Calculated properties

Task: estimate the EAM (force field) result for a (100)-oriented surface of Pd$_2$W in #71 (4.1 Å film).
Answer: surface formation energy 2.14 J m-2

Task: estimate the DFT (r2SCAN) result for radium telluride in #225.
Answer: compression modulus 29 GPa

Q: What does MACE-MPA-0 (machine-learned potential) give for PtRhMnMg in #216?
A: The frequency of the lowest Γ-point optical mode (negative values denote imaginary frequencies) is 148.5 cm^-1.

Q: What does DFT (PBEsol) give for a (11$\bar{2}$0)-oriented surface of ordered Cd$_{0.25}$Zn$_{0.75}$S in #160 (7.7 Å film)?
A: The surface formation energy is 0.42 J m-2.

Task: estimate the DFT (PBEsol) result for InGa2Sb3 in Cmc21.
Answer: Debye temperature from elastic constants 228.5 K

Task: estimate the DFT (r2SCAN) result for a neutral In-on-Al antisite defect (InAl) (next to 2 As and 2 Sb) in AlIn$_2$AsSb$_2$ in #6 (24-atom cell).
Answer: average outward displacement of the defect's nearest neighbors 0.116 Å and largest host-atom relaxation distance 0.133 Å

Task: estimate the DFT (PBEsol) result for the (010) surface of Sr2IrAuIn4 in Amm2 (9.0 Å film).
Answer: surface formation energy 0.97 J m-2

Q: What does DFT (r2SCAN) give for a neutral Pd-on-Pt antisite defect (PdPt) in PdPtSi in #62 (24-atom cell)?
A: The mean density of states in a window of roughly ±0.4 eV centred on E$_F$ is 0.179 states/eV per atom.

Task: estimate the DFT (r2SCAN) result for orthorhombic TbNiAl₂ in Cmcm, #63.
Answer: calculated band-gap energy 0.00 eV

Q: What does PBEsol+DMFT give for PdPtCu2O4 in P2/m?
A: The largest paramagnetic-state d-shell local moment at long times is 0.562 μ_B, the highest instantaneous on-site magnetic moment of the d electrons is 0.972 μ_B and the quasiparticle mass enhancement is 2.062.

Q: What does DFT (r2SCAN) give for CoY$_3$Te in #11?
A: The shortest interatomic distance is 2.349 Å.

Task: estimate the DFT (r2SCAN) result for a neutral vacancy on the S sublattice (VS) in Zn$_2$HgSSe$_2$ in #8 (36-atom cell, from the pure elements).
Answer: formation enthalpy 2.32 eV

Q: What does DFT (PBEsol) give for substitutional Al on the Si site (AlSi) (4-fold site) in a sheet of silicon sesquitelluride (1 in 16)?
A: The ΔE$_{sub}$ is -0.28 eV.

Task: estimate the DFT (PBEsol) result for MgBa$_3$O in #221.
Answer: lattice parameter along the a axis 5.497 Å

Q: What does DFT (r2SCAN) give for a neutral Hf-on-Zr antisite defect (HfZr) (site 2 of 3) in Zr$_3$Hf$_4$C$_2$N$_5$ in #1 (42-atom cell)?
A: The mean density of states in a window of roughly ±0.4 eV centred on E$_F$ is 0.263 states/eV per atom.

Q: What does r2SCAN+D3(BJ) give for substitutional I on the S site (IS) (site 4 of 4) in 8H-zinc monosulfide (12.5% I)?
A: The total magnetization of the cell is 0.916 μ_B and the maximum site-projected spin moment is 0.228 μ_B.

Q: What does r2SCAN+rVV10 give for CoZn$_3$F$_8$ in #12 (remark: doubtful: it includes the strain energy of another functional's geometry)?
A: The formation energy is -2.54 eV/atom.

Task: estimate the DD-r2SCANH result for Ca substituting for La in tetragonal LaVO4 in I41/amd (1 in 6).
Answer: calculated E$_{gap}$ (HOMO-LUMO) 0.000 eV, total magnetization of the cell 1 μ_B and maximum site-projected spin moment 0.162 μ_B

Task: estimate the DFT (PBEsol) result for a (110)-oriented surface of Mo$_3$Ta$_2$ in #123 (9.0 Å film).
Answer: calculated band-gap energy 0.00 eV

Q: What does r2SCAN+D3(BJ) give for a (101)-oriented surface of Sn$_3$Sc$_4$Y$_2$O$_2$ in #139 (8.5 Å film)?
A: The electron affinity (EA) is 2.86 eV.

Q: What does HSEsol give for the (010) surface of Nb5Al in Cmmm (13.6 Å film)?
A: The mean density of states in a window of roughly ±0.2 eV centred on E$_F$ is 0.724 states/eV per atom.

Task: estimate the MEAM (force field) result for a (100)-oriented surface of Ni$_2$Co in #15 (8.0 Å film).
Answer: surface formation energy 1.65 J m-2

Q: What does DFT (PBEsol) give for Ni$_2$Pd$_6$Fe$_7$Mn in #5?
A: The atomic volume is 12.7 Å^3/atom.

Task: estimate the DFT (PBEsol) result for a neutral Ta vacancy in TaIr2Ga in P4/mmm (32-atom cell).
Answer: mean density of states in a window of roughly ±0.4 eV centred on E$_F$ 0.449 states/eV per atom